According to LDA, ZrTaC2 (P4/mmm, No. 123) (remark: doubtful) has a density of states within about 0.4 eV of the Fermi level of 0.288 states/eV per atom.
At the AM05 level, the point defect v(Ti)⁰ in TiVGe4 (F222, No. 22) (supercell size: 36 atoms) shows a density of states within about 0.4 eV of the Fermi level of 0.468 states/eV per atom.
At the r2SCAN level, HfTi2VO8 (P2, No. 3) (remark: doubtful) shows a density of states within about 0.4 eV of the Fermi level of 0.224 states/eV per atom and a spin polarisation near the Fermi level of 99.62 %.
According to LAK, Ba2LaCu2TaO8 (P4/mmm) has a density of states within about 0.4 eV of the Fermi level of 0.129 states/eV per atom.
According to r2SCAN, the point defect Zr(Ta) in tantalum disilicide (Fddd, No. 70) (dopant: Zr, 6.25%) has a density of states within about 0.4 eV of the Fermi level of 0.252 states/eV per atom.
According to PBEsol, the point defect Sn(Al) (next to 8 Al, 2 W and 2 Zr) in ZrWAl6 (C2/m, No. 12) (doped with 2.78% tin and biaxially strained by +1% in the (001) plane (tetragonal {101})) has a density of states within about 0.4 eV of the Fermi level of 0.315 states/eV per atom.
At the r2SCAN level, SnSiGeC (R3m) shows a density of states within about 0.4 eV of the Fermi level of 0.046 states/eV per atom.
According to r2SCAN, the point defect V(W)⁰ (next to 1 Ge and 9 Si) in W4Ge3Si5 (Amm2, No. 38) (supercell size: 24 atoms) has a density of states within about 0.4 eV of the Fermi level of 0.204 states/eV per atom.
At the r2SCAN level, the point defect N(C) (site 2 of 2) in Si2CGe (P3m1, No. 156) (1/8 substitution) shows a density of states within about 0.4 eV of the Fermi level of 0.148 states/eV per atom.
According to PBE, A15 Nb3Al (Pm-3n) has a density of states within about 0.4 eV of the Fermi level of 1.267 states/eV per atom.
According to LDA, LiCd (Fd-3m, No. 227) has a density of states within about 0.4 eV of the Fermi level of 0.325 states/eV per atom.
At the GFN1-xTB (tight binding) level, the point defect V(S)⁰ (site 4 of 4) in Mo3ReS8 (Imm2, No. 44) (supercell size: 24 atoms) (remark: doubtful: it relaxed to a cell whose proportions differ from the given one's by over 8%) shows a density of states within about 0.4 eV of the Fermi level of 0.211 states/eV per atom.